r2SCAN with HSE06 band edges predicts that a Co atom occupying a Mg lattice site (Co_Mg) in cubic dimagnesium germanide has a (0/−) acceptor level above the valence band of 0.22 eV and a (0/−) acceptor level below the conduction band of 0.29 eV.
r2SCAN with HSE06 band edges predicts that a K atom occupying a Ba lattice site (K_Ba) in BaAs2O6 (C2/c) (remark: further charges may be stable) has a zero-phonon line energy E_ZPL for capture of an electron by the defect with charge 0 of 3.61 eV, a relaxation energy for electron capture in charge state 0 of 1.50 eV, a mean phonon energy ħω for electron capture at q = 0 of 60 meV, a HR factor S, lower limit (e⁻ capture, charge state 0) of 25.2, a configuration-coordinate crossing-point barrier for electron capture by the 0 charge state of 0.74 eV and a PL band maximum ħω_max for radiative capture of a CBM electron in charge state 0 of 2.11 eV.